{"formula": "ZrTaAg", "sg": "P4/nmm, tetragonal", "xc": "r2SCAN meta-GGA", "magnitude of the Ta quadrupole coupling constant [MHz]": 1174, "max. NQR freq. (Ta) [MHz]": 251, "electric field gradient (EFG) V_zz at silver nuclei [×10²¹ V/m²]": -3.96, "(V_xx − V_yy)/V_zz at the Ag site": 0.00}